melt-quenched amorphous InGaZnO4 (quench rate 270 K/ps), Ga atom (bonded to 4 O; 3.96 Å from the defect) at an O vacancy (charge 0; the missing O was bonded to 2 In, 1 Ga and 1 Zn; nearest metals Ga at 1.5 Å, Zn at 2.2 Å, In at 2.3 Å, In at 2.8 Å and Ga at 3.3 Å); r²SCAN (remark: such values missed their lab check; a learned potential made the glass; the sign means little, as η is near 1); nuclear quadrupole coupling constant C_Q of ⁷¹Ga: 11.9 MHz; η (EFG): 0.93